Au3In4Sn (space group P4mm), on the lattice of Cu3In4Sn by PBE+D3(BJ) => average nearest-neighbor distance 2.899 Å, average distance from the Au site to its first coordination shell 3.012 Å
α-Li<sub>3</sub>N, +1% uniaxial strain along [0001], other dimensions held by DFT (PBEsol) => average nearest-neighbor distance 2.014 Å, shortest bond length from N to its first coordination sphere 1.944 Å, longest N bond length in the first coordination shell 2.084 Å
CdZn4O5 (space group Imm2), on the lattice of MgZn4O5 by DFT (PBEsol) => average nearest-neighbor distance 1.951 Å, average Cd-site bond length (4 nearest neighbors) 2.147 Å
AlScN<sub>2</sub>O<sub>8</sub> (space group C2, No. 5), on the lattice of GaAlN2O8 by DFT (PBE) => average nearest-neighbor distance 1.462 Å, average Sc-site bond length (4 nearest neighbors) 2.082 Å
LaPt<sub>2</sub> (space group Fd-3m, No. 227), on the lattice of Mg2La by r2SCAN meta-GGA => average nearest-neighbor distance 3.284 Å, average Pt-site bond length (6 nearest neighbors) 3.105 Å
Ge (space group Ia-3), -3% biaxial strain in the (111) plane, other dimensions held by DFT (PBEsol) => average nearest-neighbor distance 2.436 Å, shortest bond length from Ge to its first coordination sphere 2.436 Å, longest Ge bond length in the first coordination shell 2.452 Å
Ga<sub>2</sub>Al<sub>2</sub>Cu<sub>7</sub> (space group P-6m2, No. 187), +3% uniaxial strain along [1-100], other dimensions held by DFT (PBE) => average nearest-neighbor distance 2.461 Å, shortest bond length from Ga to its first coordination sphere 2.440 Å, longest Ga bond length in the first coordination shell 2.922 Å
ordered WSe<sub>1.5</sub>Te<sub>0.5</sub>, 2D sheet, +1% biaxial strain in its plane by DFT (PBE) => average nearest-neighbor distance 2.583 Å, thickness between the outermost atoms 3.540 Å, shortest bond length from Te to its first coordination sphere 2.729 Å, longest Te bond length in the first coordination shell 2.732 Å
alpha-quartz SiO2 (space group P3221), +3% uniaxial strain along [1-100], other dimensions held by DFT (PBEsol) => average nearest-neighbor distance 1.622 Å, shortest bond length from Si to its first coordination sphere 1.620 Å, longest Si bond length in the first coordination shell 1.626 Å
W<sub>3</sub>Se<sub>5</sub>Te, 2D sheet by r2SCAN meta-GGA => average nearest-neighbor distance 2.554 Å, thickness between the outermost atoms 3.573 Å, length of lattice vector a 3.356 Å, b lattice parameter 17.41 Å, average W-site bond length (6 nearest neighbors) 2.569 Å
LiBe2SnGe (space group P4/nmm), on the lattice of LiBe2PbGe by DFT (PBE) => average nearest-neighbor distance 2.571 Å, average Sn-site bond length (5 nearest neighbors) 2.539 Å
Mo<sub>2</sub>TiReTe<sub>8</sub> (space group Pmm2, No. 25), +1.12% shear strain between [100] and [010] by rVV10 => average nearest-neighbor distance 2.758 Å, shortest bond length from Re to its first coordination sphere 2.737 Å, longest Re bond length in the first coordination shell 2.749 Å
Mo<sub>2</sub>AlKO<sub>8</sub> (space group P-3m1, No. 164), +2.4% biaxial strain in the (0001) plane, other dimensions held by DFT (PBE) => average nearest-neighbor distance 1.890 Å, shortest bond length from K to its first coordination sphere 3.017 Å, longest K bond length in the first coordination shell 3.895 Å
ordered GeS<sub>1.75</sub>Se<sub>0.25</sub> (space group R3m, No. 160), on the lattice of Sn4S7Se by DFT (PBEsol) => average nearest-neighbor distance 2.490 Å, average Ge-site bond length (6 nearest neighbors) 2.511 Å
Al<sub>3</sub>NO<sub>3</sub> (space group R-3m, No. 166), on the lattice of Ga3NO3 by DFT (PBE) => average nearest-neighbor distance 1.950 Å, average distance from the Al site to its first coordination shell 2.018 Å
AlB3N4 (space group P-4m2), +3% biaxial strain in the (110) plane, other dimensions held by r2SCAN meta-GGA => average nearest-neighbor distance 1.659 Å, shortest bond length from Al to its first coordination sphere 1.850 Å, longest Al bond length in the first coordination shell 1.850 Å
h-MgO (space group P6<sub>3</sub>/mmc, No. 194), -2.4% biaxial strain in the (11-20) plane, other dimensions held by DFT (PBE) => average nearest-neighbor distance 2.006 Å, shortest bond length from Mg to its first coordination sphere 2.006 Å, longest Mg bond length in the first coordination shell 2.064 Å
metacinnabar (HgS), on the lattice of CdS by DFT (PBEsol) => average nearest-neighbor distance 2.523 Å, average Hg-site bond length (4 nearest neighbors) 2.523 Å
monoclinic WO3 (space group P21/c), +2% biaxial strain in the (001) plane, other dimensions held by DFT (PBEsol) => average nearest-neighbor distance 1.811 Å, shortest bond length from O to its first coordination sphere 1.800 Å, longest O bond length in the first coordination shell 2.101 Å
PbZrBa<sub>2</sub>O<sub>6</sub> (space group P4/mmm, No. 123), on the lattice of Ba2ZrTiO6 by DFT (PBE) => average nearest-neighbor distance 2.227 Å, average Pb-site bond length (6 nearest neighbors) 2.084 Å
WSeTe (space group P-6m2, No. 187), on the lattice of TiSeTe by rev-vdW-DF2 => average nearest-neighbor distance 2.677 Å, average W-site bond length (6 nearest neighbors) 2.677 Å
TiNb (space group Pm-3m, No. 221), on the lattice of NbRu by DFT (PBEsol) => average nearest-neighbor distance 2.717 Å, average Ti-site bond length (8 nearest neighbors) 2.717 Å
GaBNSb (space group Pmm2, No. 25), on the lattice of AlBNSb by DFT (PBEsol) => average nearest-neighbor distance 1.888 Å, average Ga-site bond length (2 nearest neighbors) 2.084 Å
SnO<sub>2</sub> (space group P4<sub>2</sub>/nmc, No. 137), on the lattice of ZrO2 by DFT (PBE) => average nearest-neighbor distance 2.064 Å, average Sn-site bond length (4 nearest neighbors) 2.064 Å
Al<sub>2</sub>CoRu (space group Fm-3m, No. 225), -2.4% uniaxial strain along [111], other dimensions held by DFT (PBE) => average nearest-neighbor distance 2.476 Å, shortest bond length from Ru to its first coordination sphere 2.490 Å, longest Ru bond length in the first coordination shell 2.532 Å
Pb2LaNbO6 (space group Fm-3m), on the lattice of Ba2LaNbO6 by DFT (PBEsol) => average nearest-neighbor distance 2.235 Å, average Pb-site bond length (12 nearest neighbors) 3.060 Å
Zr<sub>2</sub>SrBaO<sub>6</sub> (space group Fm-3m, No. 225), on the lattice of BaSrTi2O6 by DFT (PBEsol) => average nearest-neighbor distance 2.129 Å, average Zr-site bond length (6 nearest neighbors) 1.966 Å
Hg<sub>2</sub>SbBr (space group R3m, No. 160), on the lattice of Hg2AsBr by PBE+D3(BJ) => average nearest-neighbor distance 2.710 Å, average Sb-site bond length (4 nearest neighbors) 2.638 Å
Ni<sub>2</sub>CoRuSi<sub>8</sub> (space group R-3m, No. 166), +3.6% biaxial strain in the (11-20) plane, other dimensions held by DFT (PBE) => average nearest-neighbor distance 2.401 Å, shortest bond length from Si to its first coordination sphere 2.363 Å, longest Si bond length in the first coordination shell 3.090 Å
AlGa<sub>5</sub>As<sub>3</sub>Sb<sub>3</sub> (space group P3m1, No. 156), on the lattice of Ga5AlP3Sb3 by DFT (PBE) => average nearest-neighbor distance 2.506 Å, average As-site bond length (4 nearest neighbors) 2.488 Å
ZnHgMgTe<sub>3</sub> (space group P3m1, No. 156), -4.5% biaxial strain in the (0001) plane, other dimensions held by DFT (PBE) => average nearest-neighbor distance 2.689 Å, shortest bond length from Mg to its first coordination sphere 2.717 Å, longest Mg bond length in the first coordination shell 2.742 Å
TaTiSiGe (space group Pmmm, No. 47), +2% uniaxial strain along [100], other dimensions held by DFT (PBE) => average nearest-neighbor distance 2.629 Å, shortest bond length from Ge to its first coordination sphere 2.613 Å, longest Ge bond length in the first coordination shell 3.031 Å